rev-vdW-DF2//r²SCAN+rVV10 predicts that the etch step (*N)2(*NH)SiF + HF(g) → (*N)2SiF2···*NH2 (HF adding across the Si-N back bond (to *NH); biaxially strained by +2%) on β-Si3N4(0001) with 6.0 NH2 and 6.0 NH per nm² (1.56 nm² cell) (remark: r2SCAN+rVV10 missed its lab check on barriers) has an intrinsic activation barrier (referenced to the adsorbed reactants) of 1.00 eV, an E(TS) − E(separated reactants) of 0.53 eV and a backward activation energy E_a,b of 0.37 eV.
HSE06-D3(BJ)//r²SCAN+rVV10 predicts that the reaction Ga(C2H5)3(g) + H* → Ga(C2H5)2* + C2H6(g) (exchange with a surface group; the molecule's C atom bonds to the surface group's H atom, and the rest of the molecule stays on the surface) at a surface N atom on H-covered AlN(000-1) surface (H on three top atoms in four, 1.00 nm² cell) (remark: not checked against measurements) has a transition-state energy relative to the adsorbed state of 1.29 eV, an apparent activation energy (TS relative to the separated reactants) of -0.75 eV and an E_b,rev referenced to the adsorbed products of 0.96 eV.
ωB97M-V//r²SCAN+rVV10 gives the reaction O-H* + Zr(NMe2)4 → O-Zr(NMe2)3* + HNMe2 (first ligand exchange) on hydroxylated β-Ga2O3(010) surface (5.8 terminal OH nm⁻², 5.8 bridging OH nm⁻²) (1.37 nm² cell) (remark: r2SCAN+rVV10 missed its lab check on barriers; a barrierless path may exist; other bonds change too) a ΔE‡ (from the start of the path) of 0.19 eV, an apparent activation energy (TS relative to the separated reactants) of -1.83 eV, an E_b,rev referenced to the adsorbed products of 0.99 eV and an overall activation energy, largest rise from any state to a later one, with desorption included of 1.00 eV.
rev-vdW-DF2//r²SCAN+rVV10 gives the reaction Hf(MeCp)2Me(OMe) → Hf(MeCp)2(OMe)* + Me* (opening one of the surface's Si-Si bonds; Hf(MeCp)2Me(OMe) = methoxo(methyl)bis(methylcyclopentadienyl)hafnium) on Si(100)-(2×1):H with one H per dimer atom (1.18 nm² cell) (remark: r2SCAN+rVV10 missed its lab check on barriers; from a constrained structure, not a true saddle) a ΔE‡ (from the adsorbed state) of 1.32 eV and an apparent barrier (transition state vs. separated reactants) of 0.66 eV.